Simulation summary

| compound | symmetry | method | formation energy [eV atom⁻¹] |
|---|---|---|---|
| Na5FCl4 | I4/mmm | SevenNet-l3i5+D3(BJ) (machine-learned potential) | -2.02 |